MACE-MPA-0 (machine-learned potential) run on MoCrN [P4/nmm] finished: volume = 10.8 Å³/atom
GGA-PBEsol run on La3YSe6 [P3m1] finished: volume = 28.0 Å³/atom
PBEsol+D3(BJ) run on Si3P4 [Fd-3m] finished: volume = 16.4 Å³/atom
r2SCAN meta-GGA run on TaNiAs [P-62m] finished: volume = 14.1 Å³/atom
PET-MAD-S 1.6 (machine-learned potential) run on RuCu2 [P-3m1] finished: volume = 12.4 Å³/atom
AM05 run on ScInAl2N4 [R-3m], at 10 GPa finished: volume = 9.7 Å³/atom
GGA-PBEsol run on Ta2NbCN2 [Cm] finished: volume = 10.8 Å³/atom
BEEF-vdW run on Nb3Mo3PtAl [R3] finished: volume = 16.5 Å³/atom
r²SCAN+D3(BJ) run on In2GaTeSe2 [P3m1] finished: volume = 29.8 Å³/atom
GGA-PBEsol run on AcCuOTe [P4/nmm], (001) in-plane biaxial strain of -1% finished: volume = 20.8 Å³/atom
GGA-PBEsol run on In2GaAl2P5 [I-4m2] finished: volume = 22.2 Å³/atom
r2SCAN meta-GGA run on Zr4CN3 [Pm] finished: volume = 13.9 Å³/atom
optB88-vdW run on HfTeH2 [R-3m] finished: volume = 14.8 Å³/atom
r2SCAN meta-GGA run on ordered Cs0.5Rb0.5Cl [P4/mmm] finished: volume = 33.0 Å³/atom
rSCAN run on LiAgSe [F-43m] finished: volume = 20.2 Å³/atom
PET-OMat-S (machine-learned potential) run on Ba2SrMgZn2Se6 [C2/m] finished: volume = 28.7 Å³/atom